- TlPbRuCl6 (P-31c): r2SCAN+rVV10 average Bader charge of Tl 0.78 e, average Bader charge of Pb 1.34 e, average Bader charge of Ru 1.22 e, average Bader charge of Cl -0.56 e
- Zr6Rh5Au (Immm): r2SCAN meta-GGA CIELAB lightness L* 71, redness (a*) 13, CIELAB b* 10, metric chroma C*ab 16
- NdPmO2Se (P3m1): HSE06 hybrid DFT (remark: 4f levels left out) calculated bandgap energy 3.1 eV
- Ag5TeO6 (C2/m): r2SCAN meta-GGA reflectivity at 450 nm 16 %, reflectivity at 550 nm 17 %, reflectivity at 633 nm 16 %, reflectivity at 650 nm 15 %
- CeAcBeN3 (P21/m): r2SCAN meta-GGA E_form -1.4 eV atom⁻¹
- C12H8CaN2O6 (P21/c): r2SCAN+rVV10 effective mass of electrons 2.50 m_0
- NiCuGaAl (F-43m): r2SCAN meta-GGA ratio of absorption cross-section to particle volume for a small sphere suspended in water at wavelengths of 400 to 700 nm 13 μm²/μm³, ratio of absorption cross-section to particle volume for a small sphere suspended in water at wavelengths of 700 to 1350 nm 8.2 μm²/μm³
- DyNiSn (Pnma): r2SCAN meta-GGA (remark: metallic, and in good metals electrons carry most of the heat) electronic thermal conductivity LσT at 300 K (Wiedemann–Franz) 19 W m-1 K-1, bulk-to-shear modulus ratio 2.12, longitudinal acoustic velocity 4.14 km/s, S-wave velocity VS 2.23 km/s, mean acoustic wave velocity 2.49 km/s, Debye temperature θD 272 K, minimum lattice thermal conductivity 0.65 W m-1 K-1
- Nb7Ru (I4/mmm): r2SCAN meta-GGA density of electronic states at εF 0.77 per eV per atom
- Mg30ZnNiO32 (P4/mmm): r2SCAN+U DOS effective mass md* of the conduction band 17 m_0, effective density of states in the conduction band at 300 K 1.7e+21 per cm³, separation between the lowest conduction band and the next one of the same spin 0.00 eV, energy separation to the opposite-spin conduction band minimum 0.64 eV, effective hole mass 3.7 m_0, valence-band density-of-states effective mass 3.1 m_0
- Ca3Cu3Ga (C2/m): r2SCAN meta-GGA number of 3d electrons per copper atom in filled states 9.8, occupied Cu 3d band center relative to the Fermi level -3.04 eV, number of 4s electrons per gallium atom in filled states 1.6, occupied Ga 4s band center relative to the Fermi level -6.10 eV, number of 4p electrons per gallium atom in filled states 3.0, occupied Ga 4p band center relative to the Fermi level -2.23 eV
- Cs2RbYCl6 (Pmmn): r2SCAN+rVV10 occupied Cl 3p band center relative to the valence band maximum -0.85 eV
- Y4PtTe2Se (P2/m): r2SCAN+rVV10 bare intraband plasma frequency ħω_p 2.45 eV, lowest bare plasma energy over all polarisations 2.03 eV, lowest volume plasmon energy Ep 15.17 eV, solar absorptance of an opaque sample 62 %, VLT (10 nm film) 56 %, spectral width of the hyperbolic regime 0.00 eV
- Sc3NiIr2 (Cmmm): r2SCAN meta-GGA reflectivity at 450 nm 33 %, reflectivity at 550 nm 42 %, reflectivity at 633 nm 54 %, reflectivity at 650 nm 56 %
- LiPuRuRh (F-43m): r2SCAN meta-GGA λ_dip (reflectance) 400 nm, dip reflectance 53 %
- Sr4MgRu3O12 (Im-3m): r2SCAN meta-GGA number of 4d electrons per ruthenium atom in filled states 5.7, occupied Ru 4d band center relative to the Fermi level -4.86 eV, number of 2p electrons per oxygen atom in filled states 5.1, occupied O 2p band center relative to the Fermi level -3.86 eV
- VCo2Pt2 (Cmcm): r2SCAN meta-GGA ρλ figure of merit along the worst transport axis 26.9 ×10⁻¹⁶ Ω m², charge-current spin polarization Pj -4 %
- K5AmO5 (C2/m): r2SCAN meta-GGA net spin moment 0.0 μ_B/atom
- CaRh2Zn3 (P6/mmm): r2SCAN meta-GGA spectral width of the hyperbolic regime 0.00 eV, average imaginary part of the interband relative permittivity (800–2500 nm) 31
- C6H5N3O3 (P21/c): r2SCAN+rVV10 hole effective mass along [010] 28 m_0, hole mass along an axis tilted 16° from [101] 43 m_0
- ZnGaAlTe4 (I-4): r2SCAN+SOC spin-orbit split-off energy 0.83 eV, spin splitting of the valence band 0.00 meV, VB spin-splitting coefficient α 0.10 eV Å, conduction-electron spin splitting 0.00 meV, linear spin-splitting coefficient of the conduction band 0.13 eV Å
- SnMoF6 (C2/m): r2SCAN+U hole effective mass at 4° from the normal to the bc plane 1.6 m_0, hole effective mass along [010] 4.6 m_0, effective hole mass along a direction tilted 4° from the c axis 4.8 m_0
- La2Ni3CuSn4 (P-4m2): r2SCAN meta-GGA PDOS(EF) of lanthanum 5d orbitals per eV per atom of La 0.67, PDOS(EF) of lanthanum 4f orbitals per eV per atom of La 0.091, PDOS(EF) of nickel 3d orbitals per eV per atom of Ni 0.52, PDOS(EF) of copper 3d orbitals per eV per atom of Cu 0.10, PDOS(EF) of tin 5s orbitals per eV per atom of Sn 0.036, PDOS(EF) of tin 5p orbitals per eV per atom of Sn 0.34
- Sc3Zr5 (Cmmm): r2SCAN meta-GGA E_form 0.1 eV atom⁻¹